First-principles data

## 4-layer stack of WSi2N4 in AbBcBbA BcCaCcB CaAbAaC BcCaCcB stacking, atomic planes listed from the bottom, A/B/C for anions and a/b/c for cations
r²SCAN+rVV10 results
vertical distance between the adjacent surface atomic planes of layers 1 and 2, counted from the bottom: 2.996 Å
vertical distance between the adjacent surface atomic planes of layers 2 and 3, counted from the bottom: 2.992 Å
vertical distance between the adjacent surface atomic planes of layers 3 and 4, counted from the bottom: 2.996 Å